DFT results

Calculations on osbornite (TiN) with r2SCAN+rVV10 yield a specific surface energy of the easiest face in its most favourable termination of 1.82 J m-2 and a work function Φ for the most stable facet and termination of 2.81 eV.
With r2SCAN+rVV10, we obtain for ReY₂C₂ in #62 a specific surface energy of the easiest face in its most favourable termination of 1.68 J m-2.
With DFT-r2SCAN, we obtain for Co₂FeLu₂ in #71 a specific surface energy of the easiest face in its most favourable termination of 1.10 J m-2 and a work function Φ for the most stable facet and termination of 3.53 eV.
With r2SCAN+rVV10, we obtain for La3Zn4Si4 in Immm a specific surface energy of the easiest face in its most favourable termination of 1.15 J m-2 and a work function Φ for the most stable facet and termination of 3.67 eV.